{"formula": "Rb3BrF2", "sg": "Immm", "xc": "r²SCAN+rVV10", "valence-band separation Ev1 − Ev2 [eV]": 0.18}
{"formula": "La₂MgAg₄Ga₃", "sg": "No. 115", "xc": "r2SCAN", "reflectance at 450 nm [%]": 45, "reflectance at 550 nm [%]": 54, "reflectance at 633 nm [%]": 56, "reflectance at 650 nm [%]": 56}
{"formula": "Sc₆MnCo₂", "sg": "No. 71", "xc": "r2SCAN", "average partial charge on scandium by Bader partitioning [e]": 1.15, "average partial charge on manganese by Bader partitioning [e]": -2.15, "average partial charge on cobalt by Bader partitioning [e]": -2.37}
{"formula": "Zr₅Al₃C", "sg": "No. 193", "xc": "r2SCAN", "wavelength of the reflectance dip [nm]": 550, "reflectivity at the dip [%]": 50}